DFT results

amorphous HfO₂ surface with an OH density of 6.7 nm⁻², (cyclopentadienyl)indium adsorbed on a full inhibitor layer of (dimethylamino)trimethylsilane (bound by SiMe3(NMe2) + H* → SiC3H9* + C2H7N; 2.5 per nm²), less one molecule per cell,, 1.19 nm² cell, gas at 10 Pa
functional: transition-state theory on optB88-vdW//r²SCAN+rVV10
remark: not checked against measurements; one patch of a glass that a learned potential made; with estimated vibrations
log10(θ) at adsorption-desorption equilibrium for the intact molecule, 250 °C, reactions ignored: -4.6

clean (100) surface of TiN, reaction Si2Cl6 → SiCl3* + SiCl3* at a full inhibitor layer of butanethiol (bound by BuSH → C4H9S* + ½ H2; 5.6 per nm²), 1.78 nm² cell, gas at 10 Pa
functional: transition-state theory on rev-vdW-DF2//r²SCAN+rVV10
remark: not checked against measurements; from a constrained structure, not a true saddle; the inhibitors move aside, over an unknown barrier; the reference layer relaxed to a lower form; with estimated vibrations
log k (base 10, k in s⁻¹) for the surface reaction from the adsorbed state at 400 °C: -34.9

α-cristobalite SiO2(101) with 4.9 Si-H per nm², tetrakis(ethylmethylamido)hafnium adsorbed, 1.63 nm² cell
functional: r²SCAN+rVV10
remark: not checked against measurements
molecular E_ads, negative for exothermic adsorption: -0.68 eV